Computed values

the gas-phase reaction Al(CH3CH(CH3)O)(CH3)2 + cyclo[OSiH2OSiH2OSiH2OSiH2] → Al(OSiH2OSiH2OSiH2OSiH2OCH(CH3)2)(CH3)2, second reactant: a molecular model of a siloxane ring of four Si; surface modeled: silica
functional: PBE0-D3(BJ)//ωB97X-D3(BJ)
remark: not checked against measurements
ΔH_TS (298 K, singlet, step 2 of 2, vs. separated reactants): -92.0 kJ mol⁻¹

the gas-phase oxidative addition MoCl4 + SiH4 → MoH(SiH3)Cl4
functional: CCSD(T)//ωB97X-D3(BJ)
remark: the same calculation in ωB97M-V missed its lab check on activation energies; part of the path wasn't followed, so the barrier may be higher; its basis overbinds saddles with such heavy atoms, so the barrier is probably too low
enthalpy of activation at 298 K measured from the separated reactants along the singlet path: 113.4 kJ mol⁻¹

the gas-phase protolysis TiBr4 + N2H4 → Ti(NH2NH)Br3 + HBr
functional: ωB97M-V//ωB97X-D3(BJ)
remark: this method missed its lab check on activation energies; one step's saddle wasn't found in DFT
ΔH_TS (298 K, singlet, step 2 of 2, vs. separated reactants): -11.4 kJ mol⁻¹

gas-phase oxidative addition Rh(C2H4)Cp + H2 → RhH2(C2H4)Cp
functional: r²SCAN-D4//ωB97X-D3(BJ)
remark: the same calculation in ωB97M-V missed its lab check on activation energies
ΔH_TS (298 K, singlet, step 2 of 2, vs. separated reactants): -70.7 kJ mol⁻¹